First-principles data

MgAg9Ga2 (space group P4/mmm) by r²SCAN → ρλ product along the least favorable axis 13.4 ×10⁻¹⁶ Ω m²
SrCu5In2 (space group Immm) by r²SCAN → ρλ product along the least favorable axis 15.4 ×10⁻¹⁶ Ω m²
Ca2NiZn (space group Amm2) by r²SCAN → ρλ product along the least favorable axis 23.8 ×10⁻¹⁶ Ω m²
BaNi5Ge2 (space group Immm) by r²SCAN → ρλ product along the least favorable axis 18.0 ×10⁻¹⁶ Ω m²
Ag3Ga (space group Pmmn) by r²SCAN → ρλ product along the least favorable axis 11.0 ×10⁻¹⁶ Ω m²
Y3MgSc3S8 (space group R-3m) by r²SCAN → ρλ product along the least favorable axis 22.5 ×10⁻¹⁶ Ω m²
HfNbIr6 (space group P4/mmm) by r²SCAN → ρλ product along the least favorable axis 11.2 ×10⁻¹⁶ Ω m²
CaCu5In (space group I-4m2) by r²SCAN → ρλ product along the least favorable axis 17.5 ×10⁻¹⁶ Ω m²